Simulation summary

amorphous oxide of In and Ga in the atomic ratio 1:1, In atom (bonded to 5 O; 2.55 Å from the defect) at an O vacancy holding one H (charge -1; as H on metal; the missing O was bonded to 3 In and 1 Ga; nearest metals In at 1.6 Å, Ga at 1.7 Å, In at 2.4 Å, In at 2.4 Å and Ga at 3.6 Å) by r2SCAN (remark: not checked against measurements; a learned potential made the glass; metals trap two of the electrons, and in HSE06 such forms are almost never as stable as charge +1; without the cell's charged background, about 0.2 eV higher per unit of positive charge; with the core hole its sign may differ) => initial-state In 1s binding-energy shift (relative to its element's mean in the defect-free film) 0.24 eV, initial-state In 1s binding-energy shift (relative to the same atom without the defect) 0.18 eV
amorphous multicomponent oxide with In, Ga and Zn cations in a mole ratio of 1:2:1, In atom (bonded to 6 O; 3.86 Å from the defect) at an O vacancy (charge 0; the missing O was bonded to 1 In and 2 Zn; nearest metals Zn at 1.6 Å, In at 1.6 Å, Zn at 1.9 Å, Ga at 3.4 Å and Ga at 3.6 Å) by r2SCAN (remark: not checked against measurements; a learned potential made the glass; with the core hole its sign may differ) => initial-state In 1s binding-energy shift (relative to its element's mean in the defect-free film) -0.47 eV, initial-state In 1s binding-energy shift (relative to the same atom without the defect) -0.04 eV
amorphous multicomponent oxide with In, Ga and Zn cations in a mole ratio of 1:4:1, In atom (bonded to 5 O and 1 H; to 6 O without the defect; 2.15 Å from the defect) at an O vacancy holding two H (charge 0; as two H on metals; the missing O was bonded to 3 Ga; nearest metals Ga at 2.1 Å, Ga at 2.3 Å, Ga at 2.9 Å, Zn at 3.0 Å and Ga at 3.2 Å) by r2SCAN (remark: not checked against measurements; a learned potential made the glass; includes a lasting rearrangement of the glass; with the core hole its sign may differ) => initial-state In 1s binding-energy shift (relative to its element's mean in the defect-free film) 0.07 eV, initial-state In 1s binding-energy shift (relative to the same atom without the defect) 0.28 eV
amorphous multicomponent oxide with In, Ga and Zn cations in a mole ratio of 2:1:2, In atom (bonded to 5 O; 3.66 Å from the defect) at an O vacancy (charge +2; the missing O was bonded to 2 In and 1 Zn; nearest metals In at 2.3 Å, Zn at 2.6 Å, Zn at 2.8 Å, In at 2.9 Å and Zn at 3.2 Å) by r2SCAN (remark: not checked against measurements; a learned potential made the glass; without the cell's charged background, about 0.2 eV higher per unit of positive charge; with the core hole its sign may differ) => initial-state In 1s binding-energy shift (relative to its element's mean in the defect-free film) 0.51 eV, initial-state In 1s binding-energy shift (relative to the same atom without the defect) 0.35 eV
amorphous oxide of In and Zn in the atomic ratio 5:1, In atom (bonded to 5 O; 2.81 Å from the defect) at interstitial H (charge -1; as H on metal; nearest metals In at 1.8 Å, Zn at 1.9 Å, In at 2.8 Å, Zn at 2.9 Å and In at 2.9 Å) by r2SCAN (remark: not checked against measurements; a learned potential made the glass; usually not the lowest form at this charge; without the cell's charged background, about 0.2 eV higher per unit of positive charge; with the core hole its sign may differ) => initial-state In 1s binding-energy shift (relative to its element's mean in the defect-free film) -0.28 eV, initial-state In 1s binding-energy shift (relative to the same atom without the defect) -0.18 eV
amorphous oxide of In and Ga in the atomic ratio 2:1, In atom (neighbours O at 2.09, 2.12, 2.13, 2.18 and 2.21 Å; nearest metal Ga at 3.02 Å), pristine structure from quench run 7 by r2SCAN (remark: not checked against measurements; a learned potential made the glass) => initial-state In 1s binding-energy shift (relative to its element's mean in the defect-free film) 0.16 eV
amorphous-phase In₂O₃, In atom (bonded to 7 O; 3.68 Å from the defect) at interstitial H (charge -1; as a hydroxyl; nearest metals In at 2.6 Å, In at 2.7 Å, In at 2.7 Å, In at 2.7 Å and In at 2.9 Å) by r2SCAN (remark: not checked against measurements; a learned potential made the glass; it may ionize in a larger cell; metals trap two of the electrons, and in HSE06 such forms are almost never as stable as charge +1; without the cell's charged background, about 0.2 eV higher per unit of positive charge; with the core hole its sign may differ) => initial-state In 1s binding-energy shift (relative to its element's mean in the defect-free film) -0.40 eV, initial-state In 1s binding-energy shift (relative to the same atom without the defect) -0.15 eV
amorphous multicomponent oxide with In, Ga and Zn cations in a mole ratio of 2:3:1, In atom (with a share of the trapped electrons; neighbours O at 2.13, 2.13, 2.18 and 2.54 Å; nearest metal Ga at 2.62 Å; 1.84 Å from the defect) at an O vacancy holding one H (charge -1; as H on metal; the missing O was bonded to 1 In and 2 Ga; nearest metals Ga at 1.7 Å, In at 1.8 Å, Ga at 2.1 Å, Ga at 3.0 Å and Ga at 3.5 Å) by r2SCAN (remark: not checked against measurements; a learned potential made the glass; the structure isn't a minimum in HSE06; metals trap two of the electrons, and in HSE06 such forms are almost never as stable as charge +1; includes a lasting rearrangement of the glass; without the cell's charged background, about 0.2 eV higher per unit of positive charge; with the core hole its sign may differ) => initial-state In 1s binding-energy shift (relative to its element's mean in the defect-free film) 0.06 eV, initial-state In 1s binding-energy shift (relative to the same atom without the defect) 0.14 eV
amorphous multicomponent oxide with In, Ga and Zn cations in a mole ratio of 3:2:1, In atom (bonded to 5 O; 3.96 Å from the defect) at an O vacancy holding one H (charge -1; as H on metal; the missing O was bonded to 1 In, 1 Ga and 1 Zn; nearest metals Zn at 1.9 Å, Ga at 1.9 Å, In at 2.2 Å, Ga at 3.2 Å and In at 3.7 Å) by r2SCAN (remark: not checked against measurements; a learned potential made the glass; metals trap two of the electrons, and in HSE06 such forms are almost never as stable as charge +1; without the cell's charged background, about 0.2 eV higher per unit of positive charge; with the core hole its sign may differ) => initial-state In 1s binding-energy shift (relative to its element's mean in the defect-free film) 0.17 eV, initial-state In 1s binding-energy shift (relative to the same atom without the defect) 0.10 eV
amorphous oxide of In and Zn in the atomic ratio 1:1, In atom (neighbours O at 2.04, 2.04, 2.10, 2.20 and 2.59 Å; nearest metal Zn at 3.00 Å; 2.74 Å from the defect) at an O vacancy (charge +2; the missing O was bonded to 4 In; nearest metals In at 2.6 Å, In at 2.7 Å, In at 2.7 Å, In at 2.8 Å and Zn at 3.4 Å) by r2SCAN (remark: not checked against measurements; a learned potential made the glass; includes a lasting rearrangement of the glass; without the cell's charged background, about 0.2 eV higher per unit of positive charge; with the core hole its sign may differ) => initial-state In 1s binding-energy shift (relative to its element's mean in the defect-free film) 0.48 eV, initial-state In 1s binding-energy shift (relative to the same atom without the defect) 0.49 eV
amorphous multicomponent oxide with In, Ga and Zn cations in a mole ratio of 10:1:1, In atom (bonded to 6 O; 3.98 Å from the defect) at an O vacancy holding two H (charge +2; as one H on metal and a hydroxyl; the missing O was bonded to 2 In and 1 Ga; nearest metals Ga at 1.8 Å, In at 2.0 Å, In at 2.3 Å, In at 3.2 Å and In at 3.5 Å) by r2SCAN (remark: not checked against measurements; a learned potential made the glass; without the cell's charged background, about 0.2 eV higher per unit of positive charge; with the core hole its sign may differ) => initial-state In 1s binding-energy shift (relative to its element's mean in the defect-free film) 0.27 eV, initial-state In 1s binding-energy shift (relative to the same atom without the defect) 0.11 eV
amorphous multicomponent oxide with In, Ga and Zn cations in a mole ratio of 5:1:6, In atom (bonded to 5 O; 2.63 Å from the defect) at an O vacancy with one H 2.1 Å away (charge -1; as H on metal; the missing O was bonded to 2 In and 2 Zn; the metals nearest to the vacant site are In at 1.4 Å, Zn at 2.2 Å, Zn at 2.6 Å, Zn at 2.7 Å and In at 2.7 Å) by r2SCAN (remark: not checked against measurements; a learned potential made the glass; the structure isn't a minimum in HSE06; it may ionize in a larger cell; metals trap two of the electrons, and in HSE06 such forms are almost never as stable as charge +1; without the cell's charged background, about 0.2 eV higher per unit of positive charge; with the core hole its sign may differ) => initial-state In 1s binding-energy shift (relative to its element's mean in the defect-free film) 0.12 eV, initial-state In 1s binding-energy shift (relative to the same atom without the defect) 0.16 eV